With r²SCAN+rVV10 shifted to the HSE06 gap, we obtain for C<sub>13</sub>H<sub>13</sub>ClN<sub>2</sub>OS [P-1] a refractive index at 589 nm at 35° to the c axis of 1.72, a principal refractive index at 589 nm (48° from b) of 1.79 and a refractive index at 589 nm in a direction 16° from the a axis of 2.11.

With r²SCAN+rVV10 shifted to the HSE06 gap, we obtain for Tl<sub>2</sub>MgTe<sub>2</sub> [Ibam] a RI at 589 nm (along a) of 3.97, a b-axis refractive index at 589 nm of 4.08 and a refractive index n in the crystallographic c direction at λ = 589 nm of 3.66.

With r²SCAN shifted to the HSE06 gap, we obtain for Mn<sub>3</sub>S<sub>4</sub> [P-1] a refractive index at 589 nm at 51° to the c axis of 2.61, a principal refractive index at 589 nm (18° from b) of 3.07 and a refractive index at 589 nm in a direction 39° from the a axis of 3.04.

With r²SCAN shifted to the HSE06 gap with spin–orbit coupling, we obtain for PaI4Cl [I4/m] a refractive index at 589 nm (E ⊥ c) of 2.65 and a refractive index n in the crystallographic c direction at λ = 589 nm of 2.18.

Calculations on FeAlF<sub>6</sub> [P-31c] with r²SCAN+U shifted to the HSE06 gap yield a refractive index at 589 nm (E ⊥ c) of 1.51 and a refractive index n in the crystallographic c direction at λ = 589 nm of 1.53.

Calculations on RbTl(BH<sub>4</sub>)<sub>2</sub> [R-3m] with r²SCAN shifted to the HSE06 gap with spin–orbit coupling yield a refractive index at 589 nm (E ⊥ c) of 1.74 and a refractive index n in the crystallographic c direction at λ = 589 nm of 1.73.

Calculations on Al<sub>4</sub>SnTe<sub>7</sub> [Pmn2<sub>1</sub>] with r²SCAN+rVV10 shifted to the HSE06 gap yield a RI at 589 nm (along a) of 3.09, a b-axis refractive index at 589 nm of 3.05 and a refractive index n in the crystallographic c direction at λ = 589 nm of 3.22.

Calculations on C20H10N4O2 [P-1] with r²SCAN+rVV10 shifted to the HSE06 gap yield a refractive index at 589 nm in a direction 24° from the a axis of 1.62, a principal refractive index at 589 nm (42° from b) of 2.31 and a refractive index at 589 nm at 36° to the c axis of 3.70.

Calculations on Ba<sub>2</sub>CuO<sub>3</sub> [Immm] with r²SCAN shifted to the HSE06 gap yield a RI at 589 nm (along a) of 1.96, a b-axis refractive index at 589 nm of 3.17 and a refractive index n in the crystallographic c direction at λ = 589 nm of 2.12.

With r²SCAN shifted to the HSE06 gap, we obtain for RbCa<sub>2</sub>NpO<sub>6</sub> [R3] a refractive index at 589 nm (E ⊥ c) of 1.99 and a refractive index n in the crystallographic c direction at λ = 589 nm of 1.97.

With r²SCAN+rVV10 shifted to the HSE06 gap, we obtain for AsTeBr [P3m1] a refractive index at 589 nm (E ⊥ c) of 5.16 and a refractive index n in the crystallographic c direction at λ = 589 nm of 3.86.

Calculations on CsHg<sub>2</sub>PuBr<sub>8</sub> [P-1] with r²SCAN+rVV10 shifted to the HSE06 gap yield a principal refractive index at 589 nm (38° from b) of 1.85, a refractive index at 589 nm in a direction 35° from the a axis of 1.90 and a refractive index at 589 nm at 43° to the c axis of 2.01.

With r²SCAN shifted to the HSE06 gap with spin–orbit coupling, we obtain for AgBi<sub>3</sub>O<sub>2</sub>(PO<sub>4</sub>)<sub>2</sub> [P1] a refractive index n for 589 nm light polarised almost normal to the a–b plane of 2.08, a principal refractive index at 589 nm (47° from b) of 2.13 and a refractive index at 589 nm in a direction 38° from the a axis of 2.17.

With r²SCAN shifted to the HSE06 gap, we obtain for Rb<sub>3</sub>RuH<sub>7</sub> [Fmm2] a RI at 589 nm (along a) of 1.82, a b-axis refractive index at 589 nm of 1.85 and a refractive index n in the crystallographic c direction at λ = 589 nm of 1.82.

With r²SCAN+U+rVV10 shifted to the HSE06 gap, we obtain for CsMnCl<sub>4</sub> [C2/m] a RI at 589 nm (along a) of 1.74, a principal refractive index at 589 nm (3° from b) of 2.06 and a refractive index along c* at a wavelength of 589 nm of 2.27.

Calculations on SrCaHf<sub>2</sub>O<sub>6</sub> [Imm2] with r²SCAN shifted to the HSE06 gap yield a RI at 589 nm (along a) of 1.98, a b-axis refractive index at 589 nm of 1.99 and a refractive index n in the crystallographic c direction at λ = 589 nm of 2.00.